Simulation summary

Formula  Space group  Theory  Result
Cs3Nd2HoTe6  C2/m  r²SCAN+rVV10  n(Cs 5p) per atom summed over filled states 6.0; occupied Cs 5p band centre relative to the VBM -8.62 eV; n(Nd 5d) per atom summed over filled states 1.8; n(Ho 5d) per atom summed over filled states 1.8; n(Te 5s) per atom summed over filled states 1.7; occupied Te 5s band centre relative to the VBM -10.09 eV
Mg3V5O4(BO3)4  P1  r²SCAN+U  n(V 3d) per atom summed over filled states 3.2; occupied V 3d band centre relative to the VBM -2.60 eV; n(B 2p) per atom summed over filled states 1.0; occupied B 2p band centre relative to the VBM -7.17 eV; n(O 2p) per atom summed over filled states 5.1; occupied O 2p band centre relative to the VBM -5.36 eV
CoGe3  Cmce  r²SCAN  n(Co 3d) per atom summed over filled states 8.0; centroid of the occupied Co 3d PDOS (EF = 0) -2.21 eV; n(Ge 4s) per atom summed over filled states 1.4; centroid of the occupied Ge 4s PDOS (EF = 0) -8.90 eV; n(Ge 4p) per atom summed over filled states 2.6; centroid of the occupied Ge 4p PDOS (EF = 0) -4.37 eV
La4AuAsSe2  P2/m  r²SCAN+rVV10  n(As 4s) per atom summed over filled states 1.5; centroid of the occupied As 4s PDOS (EF = 0) -10.40 eV; n(As 4p) per atom summed over filled states 3.8; centroid of the occupied As 4p PDOS (EF = 0) -2.40 eV; n(Se 4p) per atom summed over filled states 4.5; centroid of the occupied Se 4p PDOS (EF = 0) -4.07 eV
Na6AlF12  R-3  r²SCAN  n(Al 3p) per atom summed over filled states 0.5; occupied Al 3p band centre relative to the VBM -2.55 eV; n(F 2p) per atom summed over filled states 5.6; occupied F 2p band centre relative to the VBM -1.59 eV
K2GaB5O10·4H2O  C2221  r²SCAN  n(H 1s) per atom summed over filled states 0.4; occupied H 1s band centre relative to the VBM -6.21 eV; n(B 2p) per atom summed over filled states 1.1; occupied B 2p band centre relative to the VBM -4.42 eV; n(O 2p) per atom summed over filled states 5.0; occupied O 2p band centre relative to the VBM -2.63 eV
Rb5Br2Cl3  C2/m  r²SCAN+rVV10  n(Rb 4p) per atom summed over filled states 6.0; occupied Rb 4p band centre relative to the VBM -8.64 eV; n(Br 4p) per atom summed over filled states 5.8; occupied Br 4p band centre relative to the VBM -0.42 eV; n(Cl 3p) per atom summed over filled states 5.8; occupied Cl 3p band centre relative to the VBM -0.51 eV
Fr2NaLaBr6  Fm-3m  r²SCAN+rVV10  n(La 5d) per atom summed over filled states 1.7; n(La 4f) per atom summed over filled states 0.2; occupied La 4f band centre relative to the VBM -0.59 eV; n(Br 4p) per atom summed over filled states 5.6; occupied Br 4p band centre relative to the VBM -0.93 eV
dhcp Pr  P63/mmc  r²SCAN  n(Pr 5d) per atom summed over filled states 2.2; centroid of the occupied Pr 5d PDOS (EF = 0) -0.91 eV
Mg5CrRh6  Immm  r²SCAN  n(Cr 3d) per atom summed over filled states 4.8; centroid of the occupied Cr 3d PDOS (EF = 0) -2.10 eV; n(Rh 4d) per atom summed over filled states 8.7; centroid of the occupied Rh 4d PDOS (EF = 0) -2.09 eV
C20H20CuF6N4P  I-4  r²SCAN+rVV10  n(C 2p) per atom summed over filled states 2.5; occupied C 2p band centre relative to the VBM -5.76 eV; n(P 3p) per atom summed over filled states 0.8; occupied P 3p band centre relative to the VBM -9.29 eV; n(F 2p) per atom summed over filled states 5.4; occupied F 2p band centre relative to the VBM -6.03 eV
CaIrAl2  Cmcm  r²SCAN  n(Ir 5d) per atom summed over filled states 8.4; centroid of the occupied Ir 5d PDOS (EF = 0) -2.87 eV; n(Al 3p) per atom summed over filled states 2.3; centroid of the occupied Al 3p PDOS (EF = 0) -3.02 eV
La6CSe3S2  C2/m  r²SCAN+rVV10  n(La 5d) per atom summed over filled states 2.0; n(La 4f) per atom summed over filled states 0.2; centroid of the occupied La 4f PDOS (EF = 0) -2.42 eV; n(C 2p) per atom summed over filled states 3.1; centroid of the occupied C 2p PDOS (EF = 0) -1.72 eV; n(Se 4p) per atom summed over filled states 4.5
Li3Ag3ZnF8  R-3m  r²SCAN  n(Ag 4d) per atom summed over filled states 9.9; occupied Ag 4d band centre relative to the VBM -1.03 eV; n(Zn 3d) per atom summed over filled states 10; occupied Zn 3d band centre relative to the VBM -3.61 eV; n(F 2p) per atom summed over filled states 5.8; occupied F 2p band centre relative to the VBM -3.18 eV
cubic LaAlO3  -  r²SCAN  n(O 2p) per atom summed over filled states 5.0; occupied O 2p band centre relative to the VBM -2.21 eV
Rh2Cm5O12  C2/m  r²SCAN  n(Rh 4d) per atom summed over filled states 7.0; centroid of the occupied Rh 4d PDOS (EF = 0) -3.58 eV; Cm 6d orbital occupancy per atom 1.2; centroid of the occupied Cm 6d PDOS (EF = 0) -3.69 eV; Cm 5f orbital occupancy per atom 7.0; centroid of the occupied Cm 5f PDOS (EF = 0) -1.58 eV
SbS24Cl3  R3m  r²SCAN+rVV10  n(Sb 5s) per atom summed over filled states 1.8; occupied Sb 5s band centre relative to the VBM -8.26 eV; n(Sb 5p) per atom summed over filled states 2.1; n(S 3p) per atom summed over filled states 4.1; n(Cl 3p) per atom summed over filled states 5.4; occupied Cl 3p band centre relative to the VBM -3.05 eV
Y4AuC2S  P-6m2  r²SCAN  n(Y 4d) per atom summed over filled states 1.9; n(Au 5d) per atom summed over filled states 9.6; centroid of the occupied Au 5d PDOS (EF = 0) -5.12 eV; n(C 2p) per atom summed over filled states 3.4; centroid of the occupied C 2p PDOS (EF = 0) -1.80 eV; n(S 3p) per atom summed over filled states 4.7
K3Ag2MgF9  P4/mmm  r²SCAN  n(K 3p) per atom summed over filled states 6.0; centroid of the occupied K 3p PDOS (EF = 0) -12.23 eV; n(Ag 4d) per atom summed over filled states 9.3; centroid of the occupied Ag 4d PDOS (EF = 0) -2.95 eV; n(F 2p) per atom summed over filled states 5.7; centroid of the occupied F 2p PDOS (EF = 0) -3.78 eV
KBa2ReN4  P21  r²SCAN  n(N 2p) per atom summed over filled states 4.3; occupied N 2p band centre relative to the VBM -1.71 eV
La3CuGa3Ge2  P-62m  r²SCAN  n(La 5d) per atom summed over filled states 2.2; centroid of the occupied La 5d PDOS (EF = 0) -2.36 eV; n(La 4f) per atom summed over filled states 0.2; centroid of the occupied La 4f PDOS (EF = 0) -1.68 eV; n(Cu 3d) per atom summed over filled states 9.6; centroid of the occupied Cu 3d PDOS (EF = 0) -3.37 eV
Ge2SiAs3  C2/m  r²SCAN+rVV10  n(As 4p) per atom summed over filled states 3.4; occupied As 4p band centre relative to the VBM -3.33 eV
Nb2RhGa  Pmmm  r²SCAN  n(Ga 4p) per atom summed over filled states 2.3; centroid of the occupied Ga 4p PDOS (EF = 0) -3.32 eV
CuMg2Se3  P63/mcm  r²SCAN  n(Cu 3d) per atom summed over filled states 9.6; centroid of the occupied Cu 3d PDOS (EF = 0) -1.90 eV; n(Se 4p) per atom summed over filled states 5.2; centroid of the occupied Se 4p PDOS (EF = 0) -2.42 eV